Calculated properties

Ba3PdSc2O7 (space group P4/mmm)
functional: HSE06
computed band-gap energy: 0.26 eV

AgBiTi2O6 (space group R3)
functional: DD-r2SCANH with spin-orbit coupling
computed band-gap energy: 3.51 eV

MgZnGe2As4 (space group Pc)
functional: HSE06
computed band-gap energy: 1.28 eV

Tl2SiTe2Se (space group P21/c)
functional: HSE06
computed band-gap energy: 1.04 eV

MgZnTi2O6 (space group R3)
functional: HSE06
computed band-gap energy: 4.98 eV

Tb2Rh5P2 (space group P4/mmm)
functional: r2SCAN
remark: 4f levels left out
computed band-gap energy: 0.00 eV

MgCdZnAs2 (space group P3m1)
functional: HSE06
computed band-gap energy: 0.88 eV

BiNb3S6 (space group P6_322)
functional: HSE06
remark: without spin-orbit coupling
computed band-gap energy: 0.29 eV

Cs2MoSiN4 (space group F-43m)
functional: HSE06
computed band-gap energy: 3.03 eV

Mo3AlGe4Si (space group C2)
functional: r2SCAN
computed band-gap energy: 0.00 eV

gold dioxide (space group P4_2/mnm)
functional: r2SCAN
computed band-gap energy: 0.00 eV

wurtzite ZnS (space group P63mc)
functional: G0W0 with spin-orbit coupling
computed band-gap energy: 3.75 eV
experiment: band gap = 3.91 eV (2H, 2 K, gap at Gamma)

AgMgBeAlTe4 (space group I-4)
functional: DD-RSH-CAM with spin-orbit coupling
computed band-gap energy: 2.85 eV

ScSbO4 (space group P2/c)
functional: DD-r2SCANH with spin-orbit coupling
computed band-gap energy: 5.85 eV

InGa (space group P4/mmm)
functional: PBEsol
computed band-gap energy: 0.00 eV

AgAlSi2As4 (space group I-4)
functional: HSE06
computed band-gap energy: 1.44 eV